- PtAl (P213), randomly placed Pt vacancies, 6.2 per 100 lattice sites, or 12% of the Pt sites: PBEsol density 11.6 g/cm³, volume change from the perfect crystal with as many sites (uncertain by 0.5 points or more) -1.9 %
- a-InGaZnO4 at a low density of 5.24 g/cm³, O atom (bonded to 1 In, 1 Ga and 1 Zn; 3.74 Å from the defect) at interstitial H (charge +1; as a hydroxyl; nearest metals Zn at 2.6 Å, In at 2.6 Å, In at 2.7 Å, Zn at 2.9 Å and Zn at 3.1 Å): r²SCAN (remark: not checked against measurements; a learned potential made the glass; without the cell's charged background, about 0.2 eV higher per unit of positive charge; with the core hole its sign may differ) initial-state O 1s binding-energy shift (relative to its element's mean in the defect-free film) -0.35 eV, initial-state O 1s binding-energy shift (relative to the same atom without the defect) 0.26 eV
- α-SiO2(0001) (quartz) with 9.7 geminal Si–OH groups per nm², N atom (in C11H25HfN3; bonded to H, 2 C and Hf; donating an H bond to O; N-C 1.47 to 1.48 Å, N-Hf 2.31 Å) of reacted HfCp(NMe2)3 (turned into C11H25HfN3 (with H2 from the slab, on O)), coverage 0.70 × 10¹⁴ cm⁻²: HSE06 ΔSCF on r2SCAN+rVV10 geometries (remark: not checked against measurements; other products may be lower) core-level N 1s binding-energy shift (relative to N bonded to 2 C and Hf in gaseous HfCp(NMe2)3) 2.75 eV
- wurtzite GaN, vacancy-vacancy pair (V_{Ga}–V_{N}), total spin moment of 2 μB in the +2 charge state and 1 μB in the +1 charge state: HSE06 (remark: such energies were too low in their lab check) vertical emission energy if radiative (electron capture at charge +2) 1.86 eV, vertical photoionization energy (electron release from charge +1) 2.92 eV, vertical emission energy if radiative (hole capture at charge +1) 0.29 eV, vertical photoionization energy (hole release from charge +2) 1.36 eV
- gas-phase oxidative addition of SiH2Cl2 to Co(CH2CHCH2)(CO)2 to form CoH(CH2CHCH2)(SiHCl2)(CO)2: collision-limit rate theory on ωB97M-V//ωB97X-D3(BJ) (remark: this method missed its lab check on rates; no saddle was found, and the real rate may be far lower; a species has a lower, rearranged form; may be far slower at low pressure; the bond is only partly broken in the product) log10 of an upper bound on the rate constant in cm³ molecule⁻¹ s⁻¹ (100 °C, high-pressure limit) -9.6, log10 of an upper bound on the rate constant in cm³ molecule⁻¹ s⁻¹ (200 °C, high-pressure limit) -9.9, log10 of an upper bound on the rate constant in cm³ molecule⁻¹ s⁻¹ (300 °C, high-pressure limit) -10.6, log10 of an upper bound on the rate constant in cm³ molecule⁻¹ s⁻¹ (400 °C, high-pressure limit) -11.2
- a-HfO2 (6.7 OH/nm²), reaction O-[C4H12NSi]* + MoCl5 → O-MoCl4* + [C4H12NSi]Cl at a full inhibitor layer of bis(dimethylamino)dimethylsilane (bound by SiMe2(NMe2)2 + H* → SiC4H12N* + C2H7N; 1.7 per nm²), in-plane cell area 1.19 nm², pressure of the gas 10 Pa: transition-state theory on HSE06-D3(BJ)//r2SCAN+rVV10 (remark: not checked against measurements; an unconfirmed saddle; its electronic state is in doubt; one patch of a glass that a learned potential made; other bonds change too; with estimated vibrations) log10 of the rate constant of the reaction from the adsorbed state in s⁻¹ (400 °C) 7.8
- solid Ti(C6H6NO)2(NMe2)2 (C6H6NO has SMILES Cc1cccc([O-])n1), molecular crystal, SG P-1, 2 f.u./primitive cell: r2SCAN-D4//rev-vdW-DF2 (remark: the same calculation in rev-vdW-DF2 missed its lab check on differences between like compounds) static sublimation energy (no vibrations) 119.1 kJ/mol, sublimation enthalpy at 298 K (estimated as the static energy minus 2RT) 114.1 kJ/mol, D4 dispersion part of the static sublimation energy 79.3 kJ/mol
- gas-phase proton-transfer reaction SiHCl3 + HCl → SiCl4 + H2: ωB97M-V//ωB97X-D3(BJ) reaction enthalpy at 298 K -75.8 kJ/mol, Gibbs energy of reaction at 100 °C and 1 bar -61.3 kJ/mol, Gibbs energy of reaction at 200 °C and 1 bar -57.7 kJ/mol, Gibbs energy of reaction at 300 °C and 1 bar -54.4 kJ/mol, Gibbs energy of reaction at 400 °C and 1 bar -51.2 kJ/mol
- gas-phase ligand-exchange reaction IrF6 + AlI3 → IrF5I + AlFI2: PBE0-D3(BJ)//ωB97X-D3(BJ) (remark: not checked against measurements; strong spin-orbit coupling is left out) reaction enthalpy at 298 K -97.9 kJ/mol
- a shorted capacitor of polar (Pca21) Hf0.5Zr0.5O2 (111) between Ru(0001) electrodes, 6 cation planes thick, ordered alloy, hcp Ru strained to fit the film, abrupt single-domain model, polarization counted from cubic fluorite, with 1/4 O removed for each outermost cation at its top interface, polarized away from the top interface, at the interface that the polarization points away from: r2SCAN+rVV10 (remark: not checked against measurements) areal density of contacts from the film's O to the electrode's Ru 8.8 per nm², shortest length of contacts from the film's O to the electrode's Ru 2.06 Å, mean length of contacts from the film's O to the electrode's Ru 2.20 Å, areal density of contacts from the film's Zr to the electrode's Ru 17.7 per nm², shortest length of contacts from the film's Zr to the electrode's Ru 2.86 Å, mean length of contacts from the film's Zr to the electrode's Ru 3.32 Å
- cubic Y2O3, interstitial C (C_{i}) diffusion, path: the lowest for long-range travel, charge +4: r²SCAN (remark: a rival form or path lies close; not checked against measurements) migration volume (positive if pressure raises the barrier) -3.2 Å³, slope of the migration barrier with tensile biaxial strain in the (001) plane (minimum over orientations) -61 meV/%, slope of the migration barrier with tensile biaxial strain in the (001) plane (maximum over orientations) 81 meV/%, slope of the migration barrier with tensile strain under uniaxial stress along [110] (minimum over orientations) -44 meV/%, slope of the migration barrier with tensile strain under uniaxial stress along [110] (maximum over orientations) 86 meV/%
- Ti(C6H6)2* → Ti(C6H6)* + C6H6* on the Si-terminated TiSi(210) surface (b < c < a): r2SCAN+rVV10//rev-vdW-DF2 (remark: the same calculation in rev-vdW-DF2 missed its lab check; DFT didn't follow the whole path) activation barrier from the adsorbed reactant 0.60 eV, energy of the transition state relative to the gas-phase reactant -0.49 eV
- reaction SiFI3(g) → SiI3(g) + F(g): ωB97M-V//ωB97X-D3(BJ) (remark: not checked against measurements) bond dissociation energy at 0 K 6.18 eV
- cubic Mo (Im-3m), interstitial C (C_{i}) diffusion, at the highest-energy saddle point for 3D diffusion, C coordinated by 4 Mo: r²SCAN Bader charge of C -1.33 e, Bader volume of C 9.2 Å³
- amorphous Al2O3 with 7.2 OH per nm², surface Al atom (bonded to 5 O, and to N of the adsorbate; 1.9 Å below the adsorbate-free surface's top heavy atom) beside reacted Al(NMe2)3 (turned into C6H19AlN3 (with H from the slab, on Al and O)), coverage 0.90 per nm²: PBEsol ΔSCF on r2SCAN+rVV10 geometries (remark: its lab check passed, but had no case like this; one small patch, and a learned potential made the glass; the surface is metastable, as it has a lower form; other products may be lower) core-level Al 2p3/2 binding-energy shift (relative to the substrate's own line) 0.38 eV
- Cl at the Σ9 (221)[1-10] symmetric tilt grain boundary in fcc Rh, substitutional solute on the Rh site, 2.31 atoms nm⁻²: PBEsol + Landauer transport (remark: the same calculation in r2SCAN missed its lab check on pure metals' clean boundaries; may not be converged) specific resistance added to the clean boundary's 0.061 fΩ m², specific resistance 0.468 fΩ m², mean electron reflection probability 51.3 %, Landauer conductance per area 1.095 ×10¹⁵ S/m²
- amorphous oxide with a metal composition of In:Ga:Zn = 4:1:1, hydroxyl's H at interstitial H (charge -1; with two electrons trapped on metals): HSE06 on r2SCAN geometries (remark: such values missed their lab check, which had only other elements; a learned potential made the glass; some sites may ionize in a larger cell; some sites aren't minima in HSE06; some sites include a lasting rearrangement of the glass; most sites are probably less stable than at charge +1) size of the quadrupole coupling C_Q of ²H (mean over the 4 sites where its O is bonded to 3 In) 0.251 MHz, size of the quadrupole coupling C_Q of ²H (mean over the 3 sites where its O is bonded to 1 In and 1 Ga) 0.264 MHz
- 4H-SiC (P63mc), substitutional Cu on the Si site, 4H polytype, charge 0, spin 3/2, on the hexagonal site of Si, about C3v symmetry, nucleus: Si with 4 C at 1.86 to 1.90 Å, 3.1 Å from the atom with the most spin, mean of 3 alike: HSE06 (remark: the isotropic part lacks core polarization) isotropic ²⁹Si hyperfine coupling a 4.54 MHz, axial ²⁹Si hyperfine coupling b (A∥ = a + 2b) -0.57 MHz
- interstitial H in amorphous In-Ga-Zn-O with an In:Ga:Zn atomic ratio of 10:1:1: HSE06 (remark: a learned potential made the glass; not checked against measurements) standard deviation over sites of the lowest single-hop barrier (charge +1, the proton moves to another O) 0.25 eV
- fcc Ni, interstitial F (F_{i}) diffusion, path: the lowest for long-range travel: PBEsol migration barrier 0.46 eV
- freestanding WSe2 monolayer with adsorbed CH4, associative (non-dissociative) adsorption at 0.66 nm⁻²: r2SCAN+rVV10 deformation energy of the surface 0.00 eV, deformation energy of the adsorbate 0.00 eV, interaction energy of the deformed adsorbate and surface -0.12 eV, nonlocal dispersion term of the adsorption energy -0.09 eV, zero-point energy change on adsorption 0.02 eV, highest harmonic wavenumber of the adsorbate 3144 cm-1
- tetragonal Zr2Si (I4/mcm), stoichiometric composition: r2SCAN + transition-state theory with r2SCAN vibrations (remark: this method missed its lab check on diffusion in compounds; a lower path may exist) Arrhenius activation energy at 300 °C of the net-transport (not tracer) diffusivity of whole formula units (in the basal plane) 5.58 eV, log10 of the net-transport (not tracer) diffusivity of whole formula units in cm²/s at 100 °C (in the basal plane) -75.2, log10 of the net-transport (not tracer) diffusivity of whole formula units in cm²/s at 300 °C (in the basal plane) -48.9, log10 of the net-transport (not tracer) diffusivity of whole formula units in cm²/s at 400 °C (in the basal plane) -41.6, prefactor of the net-transport (not tracer) diffusivity of whole formula units (in the basal plane) 1 cm²/s, activation volume of the net-transport (not tracer) diffusivity of whole formula units (in the basal plane) 1.17 atomic volumes
- hydroxylated MgO(111), with 13.1 bridging OH per nm², band of the symmetric Si-C stretch of CH3 bonded to Si (one mode per cell) at the reacting site after the step O-H* + SiMe3(NMe2) → O-SiMe3* + HNMe2, 0.9 nm² cell: rev-vdW-DF2 (remark: not checked against measurements; the product may have lower forms) infrared intensity (per cell, field normal to the surface) 2.7 km/mol
- He–Ba pair (neutral atoms, isolated), lowest-energy state found, classical scattering from the repulsive branch, as a function of c.m. collision energy: scalar-relativistic LDA (remark: not checked against measurements) momentum-transfer cross section (at 100 eV) 2.02 Å², momentum-transfer cross section (at 300 eV) 1.00 Å², momentum-transfer cross section (at 1000 eV) 0.393 Å², momentum-transfer cross section (at 3000 eV) 0.147 Å²